First-principles data

Q: What does r2SCAN+rVV10 give for an adatom of Cu on free-standing monolayer phosphorene (remark: not checked against measurements)?
A: The binding energy of the free neutral atom to the sheet (positive if bound) is 2.60 eV.

Task: estimate the HSE06 result for an adatom of Se on the Se face on free-standing monolayer WSSe (Janus 2H) (remark: not checked against measurements).
Answer: binding energy of the free neutral atom to the sheet (positive if bound) 0.91 eV

Task: estimate the r2SCAN+rVV10 result for interstitial vanadium inside the layer in free-standing monolayer 2H-WS2 (remark: the same atoms are lower as another defect; not checked against measurements).
Answer: binding energy of the free neutral atom to the sheet (positive if bound) 0.38 eV

Q: What does rev-vdW-DF2 give for an Ti atom at an interstitial site inside a suspended 2H-MoS2 monolayer (remark: the same atoms are lower as another defect; not checked against measurements)?
A: The binding energy of the free neutral atom to the sheet (positive if bound) is 1.82 eV.